First-principles data

perovskite CaTiO3:Zr (5 Zr_Ti per 8 f.u.), single SQS realization, relaxed to zero stress then held at constant strain, P1 symmetry, a ≤ b ≤ c in the pseudocubic frame, monodomain state at 0 K by r2SCAN+rVV10 with PBEsol's Born charges and ε∞ (remark: not checked against measurements; the cell is polar, so this may be a frozen ferroelectric's response; r2SCAN+rVV10 overestimates undoped CaTiO3's permittivity) => secant permittivity along b between ±1 MV/cm 50.2, induced polarization along b at 1 MV/cm (stiffer sense) 4.29 μC cm⁻², b-axis energy storage density (ESD) at 1 MV/cm in the stiffer sense 2.12 J/cm³, induced polarization along b at 1 MV/cm for the field polarity with the larger response 4.42 μC cm⁻², energy stored per unit volume in a 1 MV/cm field along the softer of the ±b directions 2.21 J/cm³
perovskite LaAlO3, (111) film at 0% biaxial strain, space group C2/c, pseudocubic axes a ≤ b ≤ c, single domain at 0 K and fixed strain by r2SCAN+rVV10 with PBEsol's Born charges and ε∞ (remark: not checked against measurements; its symmetry isn't settled) => effective dielectric constant perpendicular to the film plane over a ±1 MV/cm field range 25.6, out-of-plane polarization change ΔP_⊥ under an applied field of 1 MV/cm 2.18 μC cm⁻², dielectric energy storage density under a field of 1 MV/cm perpendicular to the film 1.09 J/cm³
perovskite SrTiO3 with 4 Sn for Ti in 8 formula units, one quasi-random cell, stress-free, space group P1, pseudocubic axes a ≤ b ≤ c, single domain at 0 K and fixed strain by DFT (LDA) (remark: the same calculation in r2SCAN+rVV10 missed its lab check; the cell is polar, so this may be a frozen ferroelectric's response; omits the quantum motion that keeps real SrTiO3 non-polar) => differential permittivity along a averaged over fields from −1 to +1 MV/cm 70.5, polarization change ΔP along a under 1 MV/cm applied in the dielectrically stiffer sense 5.29 μC cm⁻², a-axis stored energy density U at 1 MV/cm for the stiffer polarity 2.22 J/cm³, induced polarization P_ind (1 MV/cm, E ∥ a, softer sense) 7.01 μC cm⁻², energy storage density (ESD) at 1 MV/cm in the softer of the ±a directions 2.76 J/cm³
perovskite-phase CaSnO3, stress-free Pnma structure, pseudocubic axes a ≤ b ≤ c, single domain, 0 K, constant strain by r2SCAN+rVV10 with PBEsol's Born charges and ε∞ (remark: not checked against measurements) => differential permittivity along a averaged over fields from −1 to +1 MV/cm 20.3, ΔP_a at E = 1 MV/cm 1.71 μC cm⁻², energy stored per unit volume at 1 MV/cm in the a direction 0.85 J/cm³
perovskite-phase SrHfO3, -3% biaxially strained (001) film, I4/mcm structure, pseudo-cubic axes a ≤ b, single-domain fixed-strain response at 0 K by DFT (LDA) (remark: not checked against measurements; its symmetry isn't settled) => effective dielectric constant perpendicular to the film plane over a ±1 MV/cm field range 28.6, out-of-plane polarization change ΔP_⊥ under an applied field of 1 MV/cm 2.45 μC cm⁻², dielectric energy storage density under a field of 1 MV/cm perpendicular to the film 1.22 J/cm³
rutile TiO2 codoped with 1 In_Ti and 1 F_O per 8 f.u., most stable configuration found, fully relaxed cell, monoclinic Cm, parent rutile axes with a ≤ b, monodomain, constant strain, T = 0 K by DFT (LDA) (remark: the same calculation in r2SCAN+rVV10 missed its lab check; undoped rutile TiO2 comes out much too soft) => secant permittivity along b between ±1 MV/cm 116, induced polarization along b at 1 MV/cm (stiffer sense) 9.48 μC cm⁻², b-axis energy storage density (ESD) at 1 MV/cm in the stiffer sense 4.48 J/cm³, induced polarization along b at 1 MV/cm for the field polarity with the larger response 10.86 μC cm⁻², energy stored per unit volume in a 1 MV/cm field along the softer of the ±b directions 5.28 J/cm³
rocksalt MgO with 6 Mg replaced by Be in a supercell of 16 formula units, lowest-energy config. found, stress = 0, SG P1, pseudocubic a ≤ b ≤ c, single domain, 0 K, const. strain by DFT (LDA) (remark: not checked against measurements; the rock-salt cell is probably only metastable; the rock-salt cell is far from its ideal form; r2SCAN+rVV10 misses the rise in permittivity seen in real (Be,Mg)O films) => relative permittivity ε_r in the c direction from the D–E chord between ±1 MV/cm 16.4, field-induced polarization at 1 MV/cm along c (stiffer field polarity) 1.36 μC cm⁻², stored energy density U for a 1 MV/cm field in the less polarizable sense of the c axis 0.68 J/cm³, field-induced polarization at 1 MV/cm along c (softer field polarity) 1.38 μC cm⁻², dielectric energy storage density at 1 MV/cm along the more polarizable of the +c and −c directions 0.69 J/cm³
La/Na-substituted SrTiO3 in the perovskite structure (1 Sr-site La and 1 Sr-site Na per 4 f.u.), lowest arrangement found, stress-free, space group Amm2, pseudocubic axes a ≤ b ≤ c, single domain at 0 K and fixed strain by DFT (LDA) (remark: the same calculation in r2SCAN+rVV10 missed its lab check; functionals disagree on how polar it is; the soft mode is very sensitive to the pseudopotentials; the cell is polar, so this may be a frozen ferroelectric's response; omits the quantum motion that keeps real SrTiO3 non-polar) => secant permittivity along b between ±1 MV/cm 180, induced polarisation along the b axis at 1 MV/cm 15.86 μC cm⁻², volumetric capacitive energy density at 1 MV cm⁻¹ along b 6.20 J/cm³